First-principles data

Formula, Space group, Functional, Remark, Result
RbCr5Te4Se4, C2/m, r²SCAN, -, maximum magnetic moment on an individual atom 3.01 μ_B; μ_0M_s 0.49 T; energy advantage of parallel spin alignment over the best alternative arrangement 4 meV per magnetic atom
PaAsTe, P4/nmm, r²SCAN+rVV10, the magnetic order is undecided, maximum magnetic moment on an individual atom 0.73 μ_B; μ_0M_s 0.00 T; spin polarization ratio at the Fermi energy (absolute value) 0.0 %; energy advantage of parallel spin alignment over the best alternative arrangement -2 meV per magnetic atom
AgMnF3, R-3c, r²SCAN, -, maximum magnetic moment on an individual atom 4.21 μ_B; μ_0M_s 0.00 T; energy advantage of parallel spin alignment over the best alternative arrangement -40 meV per magnetic atom
BiCrOS2, Pnma, PBE, -, maximum magnetic moment on an individual atom 2.29 μ_B; μ_0M_s 0.00 T; energy advantage of parallel spin alignment over the best alternative arrangement -20 meV per magnetic atom
Sc2Mn3Fe, Cmcm, r²SCAN, the magnetic order is undecided, maximum magnetic moment on an individual atom 3.37 μ_B; μ_0M_s 0.42 T; spin polarization ratio at the Fermi energy (absolute value) 1 %; energy advantage of parallel spin alignment over the best alternative arrangement -130 meV per magnetic atom
La2CuRuO6, P2_1/m, r²SCAN, the magnetic order is undecided, maximum magnetic moment on an individual atom 1.10 μ_B; μ_0M_s 0.00 T
Mn5Fe2S8, I-4m2, r²SCAN, -, maximum magnetic moment on an individual atom 4.12 μ_B; μ_0M_s 0.18 T; energy advantage of parallel spin alignment over the best alternative arrangement -347 meV per magnetic atom
Fe2Co2Ge, R-3m, r²SCAN, -, maximum magnetic moment on an individual atom 2.85 μ_B; μ_0M_s 1.72 T; spin polarization ratio at the Fermi energy (absolute value) 24 %; energy advantage of parallel spin alignment over the best alternative arrangement 133 meV per magnetic atom
Co2TeSe, P-6m2, r²SCAN+rVV10, -, maximum magnetic moment on an individual atom 1.54 μ_B; μ_0M_s 0.48 T; spin polarization ratio at the Fermi energy (absolute value) 10 %; energy advantage of parallel spin alignment over the best alternative arrangement 12 meV per magnetic atom
Mn5Ga3, P4/mmm, r²SCAN, -, maximum magnetic moment on an individual atom 3.79 μ_B; μ_0M_s 0.00 T; spin polarization ratio at the Fermi energy (absolute value) 0.0 %; energy advantage of parallel spin alignment over the best alternative arrangement -62 meV per magnetic atom
CrAsO3, P-31c, r²SCAN+U+rVV10, -, maximum magnetic moment on an individual atom 2.37 μ_B; μ_0M_s 0.00 T; energy advantage of parallel spin alignment over the best alternative arrangement -110 meV per magnetic atom
Fe2CoRh, Fm-3m, r²SCAN, -, maximum magnetic moment on an individual atom 3.28 μ_B; μ_0M_s 2.15 T; spin polarization ratio at the Fermi energy (absolute value) 58 %; energy advantage of parallel spin alignment over the best alternative arrangement 189.1 meV per magnetic atom